Computed values

compound  space group  case  method  remark  result
monoclinic Cu2AgLi3P2S8  C2, no. 5  -  HSE06  -  volume 19 Å³/atom
(10-10)-oriented hexagonal ZnTi6As2 surface  P-62m, no. 189  film thickness 17.8 Å  HSE12s  doubtful: it includes the strain energy of another functional's geometry  surface energy 2.1 J/m2
YbAgBi  P63mc  (11-20) surface, 9.6 Å film  r2SCAN  -  mean distance to the nearest neighbour 2.906 Å; distance between the film's outermost nuclei 7.692 Å; shortest distance between two atoms 2.856 Å
rhombohedral WV3Zr2  R-3m, no. 166  niobium substituting for zirconium, 12.5% Nb doping  rev-vdW-DF2  -  density of states within about 0.4 eV of the Fermi level 1.350 states/eV per atom
(11-20)-oriented hexagonal CoO surface  P63mc, no. 186  film thickness 8.6 Å  HSE06  not the ground state  largest spin moment on one atom 2.462 μB
Ti3Nb3GeSi2  -  (10-10) film, about 12 Å thick (on the ordered crystal's own axes), with Pb for the outermost Si  HSE06  -  work function 4.3 eV
antifluorite CoLi6O4  -  -  TASK  -  theoretical widest gap near the Fermi level 1.510 eV; theoretical gap between filled and empty levels 1.510 eV
corundum-type In2O3  R-3c  Be substituting for In, 1 in 12  r2SCAN  -  lattice constant a 5.433 Å; lattice constant c 14.79 Å; mean distance from the doped site to its 6 nearest neighbours 2.326 Å; change in volume per atom -1.728 %
(11-20)-oriented trigonal Y2Cs2S3Te surface  P3m1, no. 156  film thickness 6.2 Å  r²SCAN+D3(BJ)  -  electron affinity 1.9 eV
ZrCoCuSi2  F222  -  PBEsol  -  volume 14 Å³/atom
monoclinic ZrSSe  P2/m, no. 10  neutral zirconium vacancy (next to 2 S and 4 Se), 24-atom supercell, referenced to the pure elements  MS2  doubtful: it includes the strain energy of another functional's geometry  defect formation energy 6.8 eV
Al2BaS4  -  (100)-oriented film, ≈8-Å-thick layer with the outermost S substituted by O, indices in the ordered crystal's lattice basis  PBEsol  -  electron affinity 2.5 eV
monoclinic Zn2Pd3AgCa4  C2, no. 5  -  optB88-vdW  doubtful: it includes the strain energy of another functional's geometry  energy of mixing from Ca2Pd2Zn and Ca2Ag2Zn in the Immm structure 2.75 meV/atom
(110)-oriented CsCl-type ThSe surface  -  film thickness 20.4 Å  r2SCAN  -  surface energy 1.1 J/m2
monoclinic TaHfTiSe6  Cm, no. 8  isolated sheet, number of layers: 1  HSE06+D3(BJ)  -  density of states within about 0.2 eV of the Fermi level 0.290 states/eV per atom
ZnMo2Ti3  -  (101)-oriented film, ~9 Å thick ({310} of the parent cubic lattice), outermost Ti replaced by Zr  HSE06  -  density of states within about 0.2 eV of the Fermi level 0.739 states/eV per atom